Calculated properties

We ran PW91 on Cs₂AgGaCl₆ (P-3m1, No. 164) ([0001] axis strained uniaxially by +2.4%) and found that its electron effective mass is 0.75 m_e. We ran mBJ on YGe2TaO6 (Fm-3m) and found that its electron effective mass is 0.36 m_e. We ran rev-vdW-DF2 on ordered GeS₀.₅Se₀.₅ (Pmn2₁, No. 31) ((010) plane strained biaxially by +2.4%) and found that its electron effective mass is 0.28 m_e. We ran r2SCAN+rVV10 on HfSSe (C2/m, No. 12) (remark: doubtful) and found that its electron effective mass is 0.50 m_e. When Ge2CO6 (C222) (on the lattice of Si2CO6) is calculated with PBEsol+D3, the electron effective mass is 0.56 m_e. When thenardite-type silver(I) sulfate is calculated with GGA-PBEsol, the electron effective mass is 0.47 m_e. When cubic perovskite caesium cadmium fluoride ([001] axis strained uniaxially by +1.2%) is calculated with GLLB-SC, the electron effective mass is 0.48 m_e. When rhombohedral β-CuCNS is calculated with GGA-PBEsol, the electron effective mass is 1.37 m_e. We ran GGA-PBE on YScInN₃ (Cm, No. 8) and found that its electron effective mass is 0.33 m_e. We ran GGA-PBEsol on rocksalt lead monotelluride (Fm-3m, No. 225) and found that its electron effective mass is 0.12 m_e. Experiment gives it an electron mass of 0.21 m_e (halite, density-of-states). When VTaO4 (Cmc21) is calculated with GGA-PBEsol (remark: doubtful: the gap is so narrow that the bands may be inverted), the electron effective mass is 1.19 m_e. When ordered Sn₀.₂₅Ge₀.₇₅O₂ (Cmmm, No. 65) is calculated with revPBE+D3(BJ), the electron effective mass is 0.20 m_e. When AgH₄GaO₄ (P2/m, No. 10) is calculated with PBE+D3, the electron effective mass is 0.36 m_e. We ran GGA-PBE on LaYO3 (P-3m1) and found that its electron effective mass is 1.09 m_e. We ran PBE+D3(BJ) on Al₆P₂As₃Sb (Cm, No. 8) ([001] axis strained uniaxially by +0.8%) and found that its electron effective mass is 0.17 m_e. When AuNaTe₄ (P2/c, No. 13) is calculated with mBJ (remark: doubtful), the electron effective mass is 0.42 m_e. When orthorhombic magnesium silicon nitride (Pna2₁, No. 33) (+1.2% shear, axes [001] and [010]) is calculated with GGA-PBEsol, the electron effective mass is 0.35 m_e. When cubic rubidium tribromoplumbate (Pm-3m, No. 221) is calculated with WC, the electron effective mass is 0.19 m_e. We ran DFT-LDA on PbGe₂SiO₈ (P2, No. 3) and found that its electron effective mass is 0.17 m_e. When ordered Sr₀.₅Ca₀.₅TiO₃ (I-42m, No. 121) (+3% shear, axes [100] and [001]) is calculated with r2SCAN+D3(BJ), the electron effective mass is 0.84 m_e. We ran RPBE+D3 on InGaAlP3 (Cm) (at 4 GPa) (remark: doubtful) and found that its electron effective mass is 0.36 m_e. When ordered Zr₀.₇₅Hf₀.₂₅O₂ (P4/mmm, No. 123) is calculated with DFT-LDA, the electron effective mass is 0.76 m_e. We ran DFT-LDA on Na₂Zn₂SiSe (P4mm, No. 99) (remark: doubtful: the gap is so narrow that the bands may be inverted) and found that its electron effective mass is 0.13 m_e. When Si2N2O (Cmc21) (-1% uniaxial strain along [100]) is calculated with BLYP+D3, the electron effective mass is 0.51 m_e. When beta-SnS (Cmcm) (+2.4% uniaxial strain along [001]) is calculated with mBJ, the electron effective mass is 0.24 m_e. Experimentally, unstrained SnS (Pnma) has an electron mass of 0.45 m_e (density-of-states, approximate). We ran r2SCAN+rVV10 on SnSi₂Ge₃ (Cc, No. 9) ((001) plane strained biaxially by -0.75%) and found that its electron effective mass is 0.26 m_e. When Sr₃ZrSn₂O₉ (Cmmm, No. 65) ((010) plane strained biaxially by -2%) is calculated with SCAN, the electron effective mass is 0.34 m_e. When manganous oxide (R-3m, No. 166) ([11-20] axis strained uniaxially by -1%) is calculated with GGA-PBEsol, the electron effective mass is 0.32 m_e. When Ba3Sn2O7 (I4/mmm) is calculated with AM05, the electron effective mass is 0.34 m_e. We ran GGA-PBEsol on BiIn₃O₆ (R3, No. 146) ((0001) plane strained biaxially by +1%) and found that its electron effective mass is 0.79 m_e. When ordered Si₂.₅Ge₀.₅N₄ (Pm, No. 6) is calculated with GFN1-xTB (tight binding), the electron effective mass is 0.88 m_e. When CsCl-type caesium iodide (Pm-3m, No. 221) (P = 8 GPa) is calculated with PBEsol+D3(BJ), the electron effective mass is 0.37 m_e. As measured, CsI (CsCl type, Pm-3m) at ambient pressure has an electron mass of 0.96 m_e (polaron mass).